Computed values

InGaZnO4 (amorphous, quench rate = 270 K/ps), Ga atom (neighbours O at 1.84, 1.85 and 1.87 Å; H at 1.65 Å; nearest metal Zn at 3.17 Å; 1.65 Å from the defect) at an O vacancy holding two H (charge +2; as one H on metal and a hydroxyl; the missing O was bonded to 1 In, 1 Ga and 2 Zn; nearest metals Ga at 1.8 Å, In at 2.1 Å, Zn at 2.4 Å, Zn at 2.5 Å and In at 3.5 Å) by r2SCAN meta-GGA (remark: such values missed their lab check; a learned potential made the glass; the sign means little, as η is near 1) → nuclear quadrupole coupling constant C_Q of ⁷¹Ga 9.9 MHz, ηQ 0.93